Simulation summary

| Compound | Space group | Case | Method | Remark | Result |
|---|---|---|---|---|---|
| CuAu-I ordered In$_{0.5}$Ga$_{0.5}$As | P-4m2, No. 115 | defect pair of a vacancy on the arsenic sublattice and sulfur substituting for arsenic, In and Ga in alternate (001) planes (the real alloy is mostly random), charge 0, atom: In with 1 Ga at 2.71 Å, 2 As at 2.79 to 2.80 Å and 1 In at 2.92 Å, part of the defect | PBEsol ΔSCF on r2SCAN geometries | such values missed their lab check, which had only other elements; one k-point can split like atoms by about 0.3 eV | core-level In 3d binding-energy shift (relative to the perfect crystal) -0.19 eV |
| gas-phase ligand-exchange reaction CuI + TiCl$_{4}$ → CuCl + TiCl$_{3}$I | - | - | collision-limit rate theory on PW6B95-D3(BJ)//ωB97X-D3(BJ) | not checked against measurements; no saddle was found, and the real rate may be far lower; one step's saddle wasn't found in DFT | log10 of an upper bound on the rate constant in cm³ molecule⁻¹ s⁻¹ (100 °C, high-pressure limit) -16.5; log10 of an upper bound on the rate constant in cm³ molecule⁻¹ s⁻¹ (200 °C, high-pressure limit) -14.9; log10 of an upper bound on the rate constant in cm³ molecule⁻¹ s⁻¹ (300 °C, high-pressure limit) -13.9; log10 of an upper bound on the rate constant in cm³ molecule⁻¹ s⁻¹ (400 °C, high-pressure limit) -13.2 |
| the transition state for diffusion of C into the Ti(0001) surface | - | 1.9 C atoms/nm², between its most stable site on the surface and that up to 2.15 Å deep | rev-vdW-DF2 | magnetic, but relaxed without spin | vibrational frequency of C in the fixed host (lower of two modes across the path) 486 cm⁻¹; vibrational frequency of C in the fixed host (higher of two modes across the path) 610 cm⁻¹ |
| hydroxylated wurtzite ZnO(0001), with 5.6 bridging OH per nm² | - | surface Zn atom (bonded to 3 O, and to O of the adsorbate; 1.1 Å below the adsorbate-free surface's top heavy atom; one of 2 alike) beside the adsorbed product of the step OH* + AcOH → OAc* + H2O, coverage 0.92 per nm² | HSE06 ΔSCF on r2SCAN+rVV10 geometries | the slab has an unscreened polarization field; the slab's own field lowers the top's lines by roughly 0.2 eV against the substrate's; its calibration, in a metal, may not carry over; the product may have lower forms | core-level Zn 2p3/2 binding energy (from the vacuum level of the adsorbate-free surface, calibrated to one measured line) 1024.41 eV |
| bare β-Ga2O3(010) | - | ordered monolayer of the alcohol C12H26O (R-OH → RO* + H*, R = dodecyl, H* on a surface anion), 1.46 molecules per nm², 1 per cell | rev-vdW-DF2 | includes a rearrangement of the surface | number of gauche bonds in the tails 0 per cell; mean number of bonds to the surface 1 per molecule; bond length from the molecule's O to the surface's Ga 1.83 Å |
| bixbyite In$_{2}$O$_{3}$ | Ia-3, No. 206 | defect pair of molybdenum substituting for indium and magnesium substituting for indium, charge +1, spin 1/2, on the In site with 6 O at a mean 2.18 Å and the In site with 6 O at a mean 2.19 Å, about C1 symmetry, nucleus: Mg with 5 O at 2.04 to 2.18 Å, part of the defect, 3.45 Å from the atom with the most spin | r2SCAN on HSE06 geometries | - | quadrupole coupling eQVzz/h of ²⁵Mg 7.80 MHz; net spin on the atom (in its Voronoi cell) 0.001 electrons |
| surface site with coordination number 5 on α-AlF$_{3}$(01-12) | - | reaction Al(dmae)2* + F* → Al vacancy + AlF(dmae)2(g) (dmae = 2-dimethylaminoethoxide) at a top Al atom (originally bonded to 5 F), surface area of 1.92 nm² per cell | RPBE//r2SCAN+rVV10 | not checked against measurements; a state may be metastable | desorption energy of the etch product 1.37 eV |
| a single Re adatom on Zn(0001) | - | - | r2SCAN+rVV10 | functionals disagree on its spin | distance to the nearest Zn atom (at its lowest site) 2.33 Å; height above the clean surface's outermost atom (at its lowest site) 1.44 Å; Bader charge (at its lowest site) -0.37 e; magnitude of its Hirshfeld spin moment (at its lowest site) 1.81 μB |